{"compound": "bare Mo(110) versus bare amorphous Al2O3", "system": "initial uptake of MoCl5 after the inhibitor aniline (100 Pa; a full layer wherever it stays), precursor pressure at the surface 10 Pa", "method": "transition-state theory on r2SCAN+rVV10 (no better than guessing on published processes)", "remark": "this method missed its lab check on sticking probabilities; first steps on ideal surfaces, not a film's selectivity; one patch of a glass that a learned potential made; this approach missed its lab check on selectivity; uptake on bare Al2O3 may be too high", "log10 of the uptake rate on Mo(110) over that on bare Al2O3 (250 °C)": 0.0}